Computed values

compound  symmetry  functional  E_form [eV/atom]
Ni9WSb2  P4/mmm, tetragonal  DFT (r2SCAN)  -0.04
UFeBa3Se6  R-3c, rhombohedral  r²SCAN+rVV10  -1.84
Cr3SnS8  R-3m  DFT (r2SCAN)  -0.64
Zn2Nb  P63/mmc, hexagonal  DFT (r2SCAN)  -0.23